Simulation summary

V2CAs (P63/mmc)
functional: DFT (r2SCAN)
resistivity rise at 300 K: 0.44 % per K
resistivity at 77 K: 2.0 μΩ cm
resistivity of 8nm wire along best of three axes at 300 K: 32 μΩ cm
current weighted mean free path at 300 K: 4.4 nm
Drude lifetime at 300 K: 10 fs
electronic thermal conductivity by Wiedemann Franz at 300 K: 25 W/(m K)

monoclinic CoCr2Se3S (Cm)
functional: r2SCAN and HSE06
strongest infrared line: 306 cm-1
strongest infrared line's intensity: 284 km/mol
total infrared intensity: 1538 km/mol
highest polar longitudinal frequency: 346 cm-1